Within r2SCAN meta-GGA, the (001) facet of B1 magnesium sulfide (12.9 Å thick) is found to have an electron affinity of 2.33 eV.
Within optB88-vdW, Se substituting for I (site 1 of 5) in Pb3BrI5 (P3m1) (1 in 20) (remark: doubtful: it includes the strain energy of another functional's geometry) is found to have a substitution energy of 1.97 eV.